Simulation summary

HSE06-D3(BJ)//r²SCAN+rVV10 gives the reaction Al* + 3 Hacac(g) → Al vacancy holding 3 H + Al(acac)3(g) at a top Al atom (originally bonded to 3 O) on bare α-Al2O3(0001) (1.37 nm² cell) (remark: r2SCAN+rVV10 missed its lab check on which materials etch) an overall reaction energy per atom removed of -2.82 eV. ωB97M-V//r²SCAN+rVV10 gives the reaction Mn* + 2 Cl* + NH3(g) → Mn vacancy + MnCl2(NH3)(g) at a top Mn atom (originally bonded to 5 Cl) on MnCl₂(10-14) (A = 1.58 nm² per surface cell) (remark: not checked against measurements) an overall reaction energy per atom removed of 1.99 eV. rev-vdW-DF2//r²SCAN+rVV10 predicts that the reaction Co* + 2 Cl* + 2 HI(g) → Co vacancy + CoI2(g) + 2 HCl(g) at a top Co atom (originally bonded to 5 Cl) on CoCl2(10-14) (1.49 nm² cell) (remark: r2SCAN+rVV10 missed its lab check on which materials etch) has an overall reaction energy per atom removed of 1.71 eV. r²SCAN+rVV10 predicts that the reaction Sc* + 3 F* + 2 Al(CH3)3(g) → Sc vacancy + ScF(CH3)2(g) + 2 AlF(CH3)2(g) at a top Sc atom (originally bonded to 6 F) on ScF3(100) at its sixfold site (1.62 nm² cell) (remark: this method missed its lab check on which materials etch; includes a rearrangement of the surface; the vacancy's form may be peculiar to r2SCAN+rVV10) has an overall reaction energy per atom removed of 5.61 eV.